DFT results

| Crystal | System | Functional | Remark | Transition level above valence band of amorphous Si3N4 (+3/+2) [eV] |
|---|---|---|---|---|
| N vacancy near the interface of SiO2 on Si3N4 (model 2) | depth in a-Si3N4 = 0.0 Å, relative to interface 1 | HSE06 | one site in one model; a metastable level; the defect moves or rebonds away from this site; includes a wider rearrangement of the stack; its rebonding leaves an atom further out short of a bond; an unsure charge correction; this method missed its lab check | 1.29 |